DFT results

| Compound | Case | Method | Remark | Initial-state part of the Zr 3d5/2 shift (relative to Zr bonded to 4 N in gaseous Zr(NEtMe)4) [eV] |
|---|---|---|---|---|
| hydroxylated hexagonal La2O3(0001), with 10.0 OH per nm² | Zr atom (in C6H17N2OZr; bonded to 2 N and O, and to 2 O of the surface) of the adsorbed product of the step O-Zr(NEtMe)3* + H2O → O-Zr(NEtMe)2(OH)* + HNEtMe (earlier: Zr(NEtMe)4 binds at O-H and loses NEtMe as HNEtMe), coverage 0.83 per nm² | r²SCAN ΔSCF on r²SCAN+rVV10 geometries | not checked against measurements; one of several forms of this termination; the surface is metastable, as it has a lower form; the product may have lower forms; less sure for a transition metal in a compound | -0.17 |